Compound & Case & Theory & Remark & Result \\
\hline
ZnTe (F-43m) with Na on 6.25% of the Zn sites (1.1×10²¹ cm⁻³) & periodic array of neutral dopants, at the undoped r2SCAN+rVV10 lattice, no spin-orbit coupling & DFT-r2SCAN & the same calculation in HSE06 missed its lab check & absorption-edge blueshift of the pristine host in the rigid-band approximation (RBA) at equivalent hole doping 0.454 eV; optical m* (undoped host, RBA, same hole density p) 0.543 m0; unscreened ħω_p (undoped host, rigid bands, same hole concentration) 1.68 eV \\
InGaZnO$_4$:Ge (R3m, 11.1% substitution on the Zn site, [Ge] = 1.4×10²¹ cm⁻³) & non-SOC calculation, crystal with distinct Ga and Zn layers, ordered array of charge-neutral dopants, local symmetry C$_s$, undoped lattice constants from r2SCAN & HSE06 on r2SCAN geometries & this method missed its lab check & shift of the absorption onset to higher energy on filling the rigid bands of the undoped host with as many electrons 1.902 eV; rigid-band conductivity effective mass of the pure host at the same free-electron density 0.619 m0; unscreened ħω_p (undoped host, rigid bands, same electron concentration) 2.46 eV \\
wurtzite CdS (P63mc) with an Al-for-Cd substitution level of 2.78%, 5.5×10²⁰ per cm³ & periodic doping, neutral charge state, lattice vectors held at pristine r2SCAN+rVV10 values, SOC off & LAK on r2SCAN geometries & the same calculation in HSE06 missed its lab check & shift of the absorption onset to higher energy on filling the rigid bands of the undoped host with as many electrons 1.026 eV; rigid-band conductivity effective mass of the pure host at the same free-electron density 0.382 m0; unscreened ħω_p (undoped host, rigid bands, same electron concentration) 1.41 eV \\
GaAlAs2 (P-4m2) with Be on 6.25% of the Al sites (6.8×10²⁰ cm⁻³) & ordered alloy, periodic array of neutral dopants, at the undoped r2SCAN lattice, no spin-orbit coupling & DFT-r2SCAN & the same calculation in HSE06 missed its lab check & absorption-edge blueshift 0.242 eV; hole Drude effective mass 0.486 m0; Drude plasma frequency 1.39 eV \\
bulk InSb (F-43m) in which 3.12% of the indium sites are occupied by germanium (impurity density 4.5×10²⁰ cm⁻³) & periodic doping, neutral charge state, lattice vectors held at pristine r2SCAN+rVV10 values, SOC off & HSE06 on r2SCAN geometries & this method missed its lab check; the sampled k-points may miss some valleys & absorption-edge upshift ΔE (undoped host + jellium, same electron concentration n) 1.028 eV; Drude effective mass of the pure host with as many conduction electrons on a homogeneous positive background 0.176 m0; unscreened plasma energy E$_p$ of the undoped host with an equal conduction-electron density on a uniform positive background 1.88 eV \\
Zn$_2$SnO$_4$ (P$_{4122}$) doped with 1.5×10^21 cm^-3 Ti on Zn sites (6.25% substitution) & dopants: neutral and periodic, site neighbors: 6 O, lattice: undoped r2SCAN, site symmetry: 2, SOC: off & LAK on r2SCAN geometries & the same calculation in HSE06 missed its lab check & shift of the absorption onset to higher energy on filling the rigid bands of the undoped host with as many electrons 1.357 eV; rigid-band conductivity effective mass of the pure host at the same free-electron density 0.466 m0; unscreened ħω_p (undoped host, rigid bands, same electron concentration) 2.14 eV \\
substitutionally Nb-doped MgZnO$_2$ (Pmc21, 6.25% of Mg sites, 1.3×10²¹ cm⁻³) & ordered-alloy model without spin-orbit coupling, periodic arrangement of neutral dopant atoms, undoped bulk r2SCAN cell dimensions & HSE06 on r2SCAN geometries & this method missed its lab check & shift of the absorption onset to higher energy on filling the rigid bands of the undoped host with as many electrons 1.117 eV; rigid-band conductivity effective mass of the pure host at the same free-electron density 0.488 m0; unscreened ħω_p (undoped host, rigid bands, same electron concentration) 1.93 eV \\
bulk ZnSe (F-43m) in which 1.56% of the selenium sites are occupied by phosphorus (impurity density 3.4×10²⁰ cm⁻³) & neutral dopants on a regular lattice, r2SCAN cell of the dopant-free crystal, SOC off & TASK on r2SCAN geometries & the same calculation in HSE06 missed its lab check & absorption-edge blueshift 0.093 eV; hole Drude effective mass 0.806 m0; Drude plasma frequency 0.767 eV \\
rutile GeO$_2$:Ta (P42/mnm) with Ta_Ge on 4.17% of Ge sites, 1.5×10²¹ cm⁻³ & neutral dopants on a regular lattice, r2SCAN cell of the dopant-free crystal, SOC off & DFT-r2SCAN & the same calculation in HSE06 missed its lab check; dopant states pin the Fermi level, so the carrier count is an estimate & shift of the absorption onset to higher energy on filling the rigid bands of the undoped host with as many electrons 0.433 eV; rigid-band conductivity effective mass of the pure host at the same free-electron density 0.320 m0; unscreened ħω_p (undoped host, rigid bands, same electron concentration) 0.841 eV \\
bulk InSb (F-43m) in which 6.25% of the antimony sites are occupied by sulfur (impurity density 9.0×10²⁰ cm⁻³) & periodic doping, neutral charge state, lattice vectors held at pristine r2SCAN+rVV10 values, SOC off & TASK on r2SCAN geometries & the same calculation in HSE06 missed its lab check & shift of the absorption onset to higher energy on filling the rigid bands of the undoped host with as many electrons 1.219 eV; rigid-band conductivity effective mass of the pure host at the same free-electron density 0.215 m0; unscreened ħω_p (undoped host, rigid bands, same electron concentration) 2.40 eV \\
substitutionally In-doped MgZnO$_2$ (Pmc21, 12.5% of Mg sites, 2.6×10²¹ cm⁻³) & ordered-alloy model without spin-orbit coupling, periodic arrangement of neutral dopant atoms, undoped bulk r2SCAN cell dimensions & LAK on r2SCAN geometries & the same calculation in HSE06 missed its lab check & shift of the absorption onset to higher energy on filling the rigid bands of the undoped host with as many electrons 1.577 eV; rigid-band conductivity effective mass of the pure host at the same free-electron density 0.596 m0; unscreened ħω_p (undoped host, rigid bands, same electron concentration) 2.47 eV \\
γ-InSe:As (R3m) with 3.12% of Se replaced by As (5.3 × 10^20 cm^-3) & bulk, supercell with neutral dopants, site next to 3 In in the lower (−z) half-layer, fixed undoped r2SCAN+rVV10 lattice, Wyckoff site symmetry 3m, spin-orbit coupling omitted & HSE06 on r2SCAN+rVV10 geometries & this method missed its lab check; another form is close in energy, and other methods may prefer it & absorption-edge blueshift 0.438 eV \\
bulk GaSb (F-43m) in which 3.12% of the gallium sites are occupied by silicon (impurity density 5.5×10²⁰ cm⁻³) & periodic doping, neutral charge state, lattice vectors held at pristine r2SCAN+rVV10 values, SOC off & DFT-r2SCAN & the same calculation in HSE06 missed its lab check; the sampled k-points may miss some valleys & absorption-edge upshift ΔE (undoped host + jellium, same electron concentration n) 0.587 eV; Drude effective mass of the pure host with as many conduction electrons on a homogeneous positive background 0.170 m0; unscreened plasma energy E$_p$ of the undoped host with an equal conduction-electron density on a uniform positive background 2.11 eV \\
GaAs (F-43m) with Ca on 3.12% of the Ga sites (6.9×10²⁰ cm⁻³) & periodic array of neutral dopants, at the undoped r2SCAN lattice, no spin-orbit coupling & DFT-r2SCAN & the same calculation in HSE06 missed its lab check & absorption-edge blueshift of the pristine host in the rigid-band approximation (RBA) at equivalent hole doping 0.417 eV; optical m* (undoped host, RBA, same hole density p) 0.409 m0; unscreened ħω_p (undoped host, rigid bands, same hole concentration) 1.52 eV \\
tin-doped P6₃mc InN with 2.78% substitution on the indium sublattice (8.9×10²⁰ dopant atoms/cm³) & neutral dopants on a regular lattice, r2SCAN cell of the dopant-free crystal, SOC off & TASK on r2SCAN geometries & the same calculation in HSE06 missed its lab check & shift of the absorption onset to higher energy on filling the rigid bands of the undoped host with as many electrons 1.693 eV; rigid-band conductivity effective mass of the pure host at the same free-electron density 0.390 m0; unscreened ħω_p (undoped host, rigid bands, same electron concentration) 1.77 eV \\
tellurium-doped P6₃mc InN with 1.39% substitution on the nitrogen sublattice (4.5×10²⁰ dopant atoms/cm³) & neutral dopants on a regular lattice, r2SCAN cell of the dopant-free crystal, SOC off & TASK on r2SCAN geometries & the same calculation in HSE06 missed its lab check & shift of the absorption onset to higher energy on filling the rigid bands of the undoped host with as many electrons 1.279 eV; rigid-band conductivity effective mass of the pure host at the same free-electron density 0.308 m0; unscreened ħω_p (undoped host, rigid bands, same electron concentration) 1.41 eV \\
bulk InSb (F-43m) in which 3.12% of the indium sites are occupied by silicon (impurity density 4.5×10²⁰ cm⁻³) & periodic doping, neutral charge state, lattice vectors held at pristine r2SCAN+rVV10 values, SOC off & DFT-r2SCAN & the same calculation in HSE06 missed its lab check; the sampled k-points may miss some valleys & absorption-edge upshift ΔE (undoped host + jellium, same electron concentration n) 1.009 eV; Drude effective mass of the pure host with as many conduction electrons on a homogeneous positive background 0.180 m0; unscreened plasma energy E$_p$ of the undoped host with an equal conduction-electron density on a uniform positive background 1.86 eV \\
ZnTe (F-43m) with Li on 1.56% of the Zn sites (2.8×10²⁰ cm⁻³) & periodic array of neutral dopants, at the undoped r2SCAN+rVV10 lattice, no spin-orbit coupling & TASK on r2SCAN geometries & the same calculation in HSE06 missed its lab check & absorption-edge blueshift of the pristine host in the rigid-band approximation (RBA) at equivalent hole doping 0.199 eV; optical m* (undoped host, RBA, same hole density p) 0.507 m0; unscreened ħω_p (undoped host, rigid bands, same hole concentration) 0.869 eV \\
bulk InSb (F-43m) in which 6.25% of the antimony sites are occupied by silicon (impurity density 9.0×10²⁰ cm⁻³) & periodic doping, neutral charge state, lattice vectors held at pristine r2SCAN+rVV10 values, SOC off & LAK on r2SCAN geometries & the same calculation in HSE06 missed its lab check & absorption-edge blueshift 0.594 eV; hole Drude effective mass 0.409 m0; Drude plasma frequency 1.74 eV \\
bulk CdTe (F-43m) in which 6.25% of the cadmium sites are occupied by lithium (impurity density 9.0×10²⁰ cm⁻³) & periodic doping, neutral charge state, lattice vectors held at pristine r2SCAN+rVV10 values, SOC off & LAK on r2SCAN geometries & the same calculation in HSE06 missed its lab check & absorption-edge blueshift of the pristine host in the rigid-band approximation (RBA) at equivalent hole doping 0.373 eV; optical m* (undoped host, RBA, same hole density p) 0.643 m0; unscreened ħω_p (undoped host, rigid bands, same hole concentration) 1.39 eV \\
ZnTe (F-43m) with Al on 6.25% of the Zn sites (1.1×10²¹ cm⁻³) & periodic array of neutral dopants, at the undoped r2SCAN+rVV10 lattice, no spin-orbit coupling & LAK on r2SCAN geometries & the same calculation in HSE06 missed its lab check; the sampled k-points may miss some valleys & absorption-edge upshift ΔE (undoped host + jellium, same electron concentration n) 0.624 eV; Drude effective mass of the pure host with as many conduction electrons on a homogeneous positive background 0.290 m0; unscreened plasma energy E$_p$ of the undoped host with an equal conduction-electron density on a uniform positive background 2.30 eV \\
bulk InN (P63mc) in which oxygen occupies 6.25% of the nitrogen positions (impurity density 2.0×10²¹ cm⁻³) & neutral dopants on a regular lattice, r2SCAN cell of the dopant-free crystal, SOC off & DFT-r2SCAN & the same calculation in HSE06 missed its lab check & shift of the absorption onset to higher energy on filling the rigid bands of the undoped host with as many electrons 2.332 eV; rigid-band conductivity effective mass of the pure host at the same free-electron density 0.576 m0; unscreened ħω_p (undoped host, rigid bands, same electron concentration) 2.19 eV \\
substitutionally F-doped MgZnO$_2$ (Pmc21), F_O on 1.56% of the O sites, 6.6×10²⁰ cm⁻³ & ordered alloy, periodic array of neutral dopants, site beside 2 Mg and 2 Zn, at the undoped r2SCAN lattice, site symmetry m, no spin-orbit coupling & DFT-r2SCAN & the same calculation in HSE06 missed its lab check; another form is close in energy, and other methods may prefer it & shift of the absorption onset to higher energy on filling the rigid bands of the undoped host with as many electrons 0.760 eV; rigid-band conductivity effective mass of the pure host at the same free-electron density 0.439 m0; unscreened ħω_p (undoped host, rigid bands, same electron concentration) 1.44 eV \\
cubic In$_2$O$_3$ (Ia-3) doped with 1.9×10²¹ cm⁻³ I (4.17% of the O sites) & neutral dopants on a regular lattice, r2SCAN cell of the dopant-free crystal, SOC off & LAK on r2SCAN geometries & the same calculation in HSE06 missed its lab check & shift of the absorption onset to higher energy on filling the rigid bands of the undoped host with as many electrons 1.680 eV; rigid-band conductivity effective mass of the pure host at the same free-electron density 0.463 m0; unscreened ħω_p (undoped host, rigid bands, same electron concentration) 2.39 eV \\
substitutionally Si-doped MgZnO$_2$ (Pmc21, 6.25% of Zn sites, 1.3×10²¹ cm⁻³) & ordered-alloy model without spin-orbit coupling, periodic arrangement of neutral dopant atoms, undoped bulk r2SCAN cell dimensions & TASK on r2SCAN geometries & the same calculation in HSE06 missed its lab check & shift of the absorption onset to higher energy on filling the rigid bands of the undoped host with as many electrons 1.508 eV; rigid-band conductivity effective mass of the pure host at the same free-electron density 0.599 m0; unscreened ħω_p (undoped host, rigid bands, same electron concentration) 2.47 eV \\
γ-InSe:Cd (R3m) with 3.12% of In replaced by Cd (5.3 × 10^20 cm^-3) & bulk layered crystal, periodic neutral dopants, site beside 3 Se and 1 In (lower half of its layer, along z), undoped r2SCAN+rVV10 lattice, site symmetry 3m, no SOC & r2SCAN on r2SCAN+rVV10 geometries & the same calculation in HSE06 missed its lab check; another form is close in energy, and other methods may prefer it & absorption-edge blueshift 0.571 eV; hole Drude effective mass 0.559 m0; Drude plasma frequency 1.14 eV \\